Calculated properties

r²SCAN predicts that the (11-20) surface of CuGaTe2 (P3m1) (4.2 Å film) has a specific surface energy of 0.23 J m⁻².

r²SCAN gives a (010) film of Y2CuTe (with a thickness of about 11 Å, orientation given in the ordered crystal's own axes) a theoretical energy band gap of 0.00 eV.